Calculated properties

Q: What does r2SCAN give for an O atom (bonded to 1 In and 2 Ga; 3.03 Å from the defect) at an O vacancy with one H 3.4 Å away (charge +1; as H on metal; the missing O was bonded to 1 In and 3 Ga; the metals nearest to the vacant site are Ga at 1.8 Å, Ga at 2.0 Å, Ga at 2.2 Å, In at 2.7 Å and Ga at 3.3 Å) in a-InGaO (In:Ga = 1:2) (remark: not checked against measurements; a learned potential made the glass; without the cell's charged background, about 0.2 eV higher per unit of positive charge; with the core hole its sign may differ)?
A: The initial-state O 1s core-level binding energy shift relative to the O average in the defect-free film is 0.28 eV and the initial-state O 1s core-level binding energy shift relative to the same atom in the defect-free structure is 0.12 eV.

Task: estimate the HSE06 on r2SCAN geometries result for an O atom (bonded to 3 In; 3.78 Å from the defect) at an O vacancy (charge +2; the missing O was bonded to 4 In; nearest metals In at 2.4 Å, In at 2.4 Å, In at 2.5 Å, In at 2.6 Å and Zn at 3.7 Å) in amorphous In-Zn oxide (In:Zn = 5:1) (remark: such values missed their lab check; a learned potential made the glass).
Answer: oxygen-17 quadrupolar coupling C_Q 4.82 MHz

Q: What does PBEsol on HSE06 geometries give for Br on O's site in monoclinic HfO2 in P21/c (charge 0, spin 1/2, on the O site with 3 Hf at a mean 2.08 Å, about C1 symmetry, nucleus: Hf with 7 O at 2.05 to 2.24 Å, 3.47 Å from the atom with the most spin) (remark: hardly checked against measurements for such a metal; the orbital term is left out, and may be large; the isotropic part lacks core polarization)?
A: The Hf-177 isotropic HFCC is 6.38 MHz and the ¹⁷⁷Hf dipolar HFC A_dip (A∥ = A_iso + 2A_dip) is -0.40 MHz.

Q: What does rev-vdW-DF2 give for the band of the O-H stretch of hydrogen-bonded OH bonded to Ga and In (the higher in wavenumber of 2 such; one mode per cell) at the reacting site before the step O-SiH2(NEt2)* + H2O → O-SiH2(OH)* + HNEt2 (earlier: SiH2(NEt2)2 binds at O-H and loses NEt2 as HNEt2) on amorphous InGaZnO4 with 6.9 OH/nm² (1.2 nm² surface cell) (remark: not checked against measurements; one small patch, and a learned potential made the glass)?
A: The out-of-plane IR intensity per cell is 9.6 km/mol.

Q: What does r2SCAN give for InAlP2 (P-4m2) with C on 1.56% of the P sites (3.4×10²⁰ cm⁻³) (ordered alloy, periodic array of neutral dopants, at the undoped r2SCAN lattice, no spin-orbit coupling) (remark: not checked against measurements)?
A: The doped-to-undoped band velocity ratio at the Fermi surface, corrected for supercell band folding is 0.98, the Bloch character of the unfolded band at the Fermi energy is 97 %, the C-projected weight of the band at EF is 1.7 % and the projection of the pristine host band onto the atom the dopant replaces, at the Fermi surface is 1.2 %.

Q: What does r2SCAN ΔSCF give for a Ga atom (neighbours O at 1.81, 1.86, 1.87 and 1.90 Å; nearest metal Ga at 3.09 Å) in a-In–Ga–Zn–O with cation ratio In:Ga:Zn = 1:3:2 (defect-free quenched configuration #6) (remark: not checked against measurements; a learned potential made the glass)?
A: The Ga 2p binding energy relative to the average for gallium in the defect-free film is -0.05 eV.

Q: What does transition-state theory on r2SCAN+rVV10 give for a single Ti atom adsorbed at an A-type, square-microfaceted step of Os(0001) (remark: this method missed its lab check on barriers)?
A: The k_edge per path for hopping along the step foot (T = 25 °C) is 0.047 s⁻¹, the k_edge per path for hopping along the step foot (T = 100 °C) is 31 s⁻¹, the k_edge per path for hopping along the step foot (T = 250 °C) is 51000 s⁻¹ and the k_edge per path for hopping along the step foot (T = 400 °C) is 3.1e+06 s⁻¹.

Q: What does LAK on r2SCAN geometries give for an O atom (bonded to 1 Ga and 3 Zn; 3.00 Å from the defect) at an O vacancy holding one H (charge +1; as H on metal; the missing O was bonded to 1 Ga and 2 Zn; nearest metals Zn at 1.8 Å, Ga at 1.8 Å, Ga at 2.8 Å, Zn at 2.9 Å and Zn at 3.4 Å) in a-In–Ga–Zn–O with cation ratio In:Ga:Zn = 1:3:6 (remark: such values missed their lab check; a learned potential made the glass; the sign means little, as η is near 1)?
A: The oxygen-17 quadrupolar coupling C_Q is -3.01 MHz.

Q: What does rev-vdW-DF2 give for an ordered monolayer of the amine C4H11N (R-NH2 → RNH2*, R = butyl) on bare β-Mo2N(001) (remark: not checked against measurements; r2SCAN+rVV10's magnetism here may be an artefact; the uncoated surface has a lower, rebuilt form; a small difference, which magnifies errors)?
A: The ΔE_rxn per additional molecule for a coverage change from 3.69 to 5.54 nm⁻² (exothermic if negative) is -1.1 eV.

Task: estimate the RPBE on rescaled r2SCAN geometries result for a free-standing 1.19 nm thick (111) film of Ag in Fm-3m (5 atomic layers, with 6.9 F atoms/nm² adsorbed in an ordered layer on the top face, 300 K, current along [1-21]) (remark: not checked against measurements).
Answer: ballistic conductance per unit width for a Fermi level shift of -0.2 eV 10.8 G₀/nm, ballistic conductance per unit width for a Fermi level shift of -0.1 eV 10.9 G₀/nm, ballistic conductance per unit width for a Fermi level shift of +0.1 eV 11.3 G₀/nm and ballistic conductance per unit width for a Fermi level shift of +0.2 eV 10.6 G₀/nm

Q: What does rev-vdW-DF2 give for the band of the rock of CH3 bonded to Si (the 3rd highest in wavenumber of 3 such; one mode per cell) at the reacting site after the step Ge-H* + SiMe3(NMe2) → Ge-SiMe3* + HNMe2 on Ge(100)-(2×1):H with one H bonded to each Ge of every dimer (1.3 nm² surface cell) (remark: the product may have lower forms)?
A: The harmonic frequency is 663 cm-1.

Task: estimate the rev-vdW-DF2//r2SCAN+rVV10 result for the etch step F2(g) → F (on 1 In and 1 O) + F (on 2 In), with the surface's In-O parted (F2 breaking its F-F bond) on bare C-type (bixbyite) In2O3(111) (cell area 1.78 nm²) (remark: not checked against measurements).
Answer: E_ads = E(surface + reactant) − E(surface) − E(reactant) -0.50 eV, energy of the product state with respect to the non-interacting reactants -2.66 eV and energy of the same dissociation from the separated reactants to its lowest product found, which may be bonded otherwise than in the equation -2.88 eV

Q: What does HSE06 on r2SCAN geometries give for an O atom (bonded to 3 Ga and 1 Zn at 1.85 to 2.34 Å) in a-GaZnO (Ga:Zn = 2:1) (defect-free quenched configuration #5) (remark: such values missed their lab check; a learned potential made the glass)?
A: The oxygen-17 quadrupolar coupling C_Q is 3.43 MHz.

Task: estimate the PBE0-D3(BJ)//ωB97X-D3(BJ) result for the gas-phase dissociative ionization e⁻ + MnCp(CO)(PH3) → MnCp(PH3) + CO⁺ + 2 e⁻ (remark: not checked against measurements; a ground state's spin is unsure).
Answer: thermodynamic energy threshold E_thr at 0 K 15.23 eV

Task: estimate the HSE06 result for V_O defect in the interface region of a-Al2O3 on a-SiO2 (0.9 Å into the amorphous SiO2 from interface 1, total charge 0, reaction: Si-Si + H2O → Si-OH + H-Si) (remark: one path at one site in one model; an end point may not be fully relaxed; more than one step, with one saddle converged; not checked against measurements).
Answer: Ea,fwd 2.00 eV

Q: What does RPBE give for Sn hopping along the Cu/TiN coincidence interface (Cu(111) ∥ TiN(111), Ti-terminated) (4:3 coincidence cell, rotation angle 30°, TiN strained by -2.4% and -2.4%) (remark: the same calculation in r2SCAN missed its lab check; an idealized interface)?
A: The activation energy for migration of the Sn–vacancy pair on Cu sites along [-101] is 0.88 eV and the activation energy for migration of the Sn–vacancy pair on Cu sites along [1-21] is 0.88 eV.

Q: What does HSE06 on r2SCAN geometries give for a Zn atom (bonded to 5 O; to 4 O without the defect; 2.47 Å from the defect) at interstitial H (charge -1; as a hydroxyl; nearest metals Ga at 2.5 Å, Zn at 2.5 Å, Ga at 2.5 Å, Ga at 2.5 Å and Ga at 2.7 Å) in a-In–Ga–Zn–O with cation ratio In:Ga:Zn = 1:4:1 (remark: such values missed their lab check; a learned potential made the glass; metals trap two of the electrons, and in HSE06 such forms are almost never as stable as charge +1; includes a lasting rearrangement of the glass)?
A: The ⁶⁷Zn quadrupole coupling constant (C_Q) is -15.5 MHz.

Q: What does RPBE//r2SCAN+rVV10 give for a neutral Sb atom on Si's site in clean Si(001)-(2×1) under −3.0% biaxial strain (2.22 nm² supercell) (remark: r2SCAN+rVV10 missed its lab check; may include the trapping of the dopant's carrier)?
A: The E_seg, 9th → 1st (outermost) layer (negative if favorable) is -1.77 eV, the segregation energy to the 2nd atomic layer from the 9th (negative = energetically favored) is -0.56 eV, the E_seg(9→3), inter-row site, negative = favourable is -0.29 eV, the third-layer segregation energy under a dimer row, referenced to the ninth layer, negative if favourable is -0.23 eV, the E_seg(9→4), inter-row site, negative = favourable is -0.29 eV and the layer-9-to-layer-4 segregation energy, beneath-dimer-row position, negative values favour segregation is -0.14 eV.

Q: What does r2SCAN give for Ti substituting for Al at the Σ9 (221)[1-10] symmetric tilt grain boundary in CsCl-type RuAl (Al substitutional site, 2.6 Å off the boundary plane, 1 solute/0.80 nm²) (remark: not checked against measurements)?
A: The segregation energy relative to a substitutional site in bulk RuAl (negative = favorable segregation) is 0.24 eV.

Q: What does DD-RSH-CAM give for Mo on Al's site in GaAlSb2 in P-4m2 (an ordered alloy) (remark: spin-orbit coupling matters here, and is left out; less sure for a partly filled d or f shell)?
A: The (+/0) defect level above the top of the valence band is 0.46 eV, the (+/0) defect level below the bottom of the conduction band is 0.71 eV, the (0/−) defect level above the top of the valence band is 0.89 eV and the (0/−) defect level below the bottom of the conduction band is 0.27 eV.

Task: estimate the r2SCAN result for nickel germanide in Pnma (MnP-type phase, lattice parameters b < a < c, shear deformation in the (101)[010] system with relaxation of the other stresses).
Answer: E_strain at shear strain γ = 1.4% 0.8 meV per atom, E_strain at shear strain γ = 3.5% 4.9 meV per atom, E_strain at shear strain γ = 7% 19.0 meV per atom, E_strain at shear strain γ = 8.8% 28.6 meV per atom and E_strain at shear strain γ = 10.5% 38.4 meV per atom

Task: estimate the r2SCAN result for Mo_i diffusion in divanadium nitride in P-31m (remark: not checked against measurements).
Answer: barrier to migration parallel to the (001) plane 1.23 eV, Em (3D) 1.55 eV and highest saddle-point energy along the Mo diffusion path relative to bulk Mo 7.65 eV

Task: estimate the PBEsol result for a 3-atom Ti cluster on bare β-Si3N4(0001) (lowest form found, including any reaction with the surface) (remark: the same calculation in r2SCAN+rVV10 missed its lab check; may include a change of the surface itself; it reacts with the surface, and a lower structure may well be missing; the surface is metastable, as it has a lower form).
Answer: binding energy per atom relative to isolated adatoms (positive = bound) -0.35 eV, ΔE per atom relative to bulk metal -1.86 eV and binding energy per atom relative to free atoms (positive = bound) 7.68 eV

Task: estimate the r2SCAN result for the O-O pair (O off-centre on a vacant Ni site) in nickel monosilicide in Pnma (MnP prototype, 96 sites in the supercell, d = 2.31 Å, site distance 2.65 Å, common host neighbours: 1, 3 Si around each O).
Answer: relaxation volume difference ΔΩ_rel (pair minus sum of isolated defects) -1.9 Å^3, largest shift in position of any host atom 0.40 Å, lower of the 2 different partial charges on oxygen from Bader analysis -1.73 e, q_Bader(O), higher of 2 distinct values -1.72 e, shorter of the 2 distinct O–Si nearest-neighbour distances 1.75 Å and nearest-neighbor O–Si distance (larger of 2 distinct values) 1.77 Å

Task: estimate the r2SCAN result for iridium at the Σ5 (310)[001] symmetric tilt grain boundary in bcc molybdenum (solute coverage of one atom per 0.78 nm²) (remark: not checked against measurements).
Answer: free surface segregation energy E_seg (bulk Mo substitutional reference, as-cleaved solute site, exothermic negative) -1.13 eV

Task: estimate the rev-vdW-DF2 result for subsurface interstitial F under the Si-terminated IrSi(011) surface (axes b < a < c, 1.3 F atoms/nm², most stable site 2.15 to 4.3 Å deep) (remark: a whole plane shifted sideways, so it may depend on the slab's size).
Answer: F vibrational frequency (lowest of three modes, frozen lattice) 254 cm-1, wavenumber ν̃ of the second highest of three localised fluorine vibrations in a static lattice 363 cm-1 and vibrational wavenumber of F in the frozen host (highest of its three modes) 475 cm-1

Task: estimate the HSE06 on r2SCAN geometries result for an O atom (bonded to 2 In and 2 Zn at 2.01 to 2.15 Å) in a-In–Ga–Zn–O with cation ratio In:Ga:Zn = 1:1:4 (defect-free quenched configuration #5) (remark: such values missed their lab check; a learned potential made the glass).
Answer: oxygen-17 quadrupolar coupling C_Q 1.99 MHz

Q: What does PBEsol on HSE06 geometries give for the Pt_Ga defect in gallium arsenide (charge -2, spin 1/2, about Cs symmetry, nucleus: Pt with 4 As at 2.41 to 2.42 Å, part of the defect and with the most spin)?
A: The spin density integrated over the atom's Voronoi cell is 0.329 electrons.

Q: What does r2SCAN give for tin-doped Hf0.5Zr0.5O2 in the polar Pca2_1 phase, Sn on 6.25% of cation sites ((111)-oriented film, ε = +2% (biaxial), one Hf15Zr15Sn2O64 special quasirandom structure, monodomain, x1 along the long cell axis, x3 along P referenced to fluorite) (remark: not checked against measurements)?
A: The C44 is 84 GPa, the C55 is 49 GPa and the C66 is 102 GPa.

Q: What does rev-vdW-DF2 + harmonic transition-state theory give for outward diffusion of S at the Ru(10-11) surface (1.5 S atoms/nm², from its most stable site 2.15 to 4.3 Å deep to that on the surface) (remark: not checked against measurements; a host atom moved far off its site; the saddle leads to a state with a displaced host atom)?
A: The log10 of the rate coefficient in 1/s at 200 °C is 8.7, the log10 of the rate coefficient in 1/s at 300 °C is 9.5 and the log10 of the rate coefficient in 1/s at 400 °C is 10.0.

Q: What does G0W0@ωB97X-D3(BJ)//ωB97X-D3(BJ) give for gaseous SiHEt (name: ethylhydridosilicon) (remark: not checked against measurements)?
A: The binding energy of occupied level 7 counted down from the HOMO, degenerate levels counted once is 20.7 eV and the binding energy of occupied level 8 counted down from the HOMO, degenerate levels counted once is 24.9 eV.

Q: What does G0W0@ωB97X-D3(BJ)//ωB97X-D3(BJ) give for gaseous AlMeF2 (name: difluoro(methyl)aluminium) (remark: not checked against measurements)?
A: The binding energy of occupied level 2 counted down from the HOMO, degenerate levels counted once is 14.6 eV, the binding energy of occupied level 3 counted down from the HOMO, degenerate levels counted once is 14.9 eV, the binding energy of occupied level 4 counted down from the HOMO, degenerate levels counted once is 15.0 eV, the binding energy of occupied level 5 counted down from the HOMO, degenerate levels counted once is 15.5 eV, the binding energy of occupied level 6 counted down from the HOMO, degenerate levels counted once is 16.2 eV and the binding energy of occupied level 7 counted down from the HOMO, degenerate levels counted once is 17.2 eV.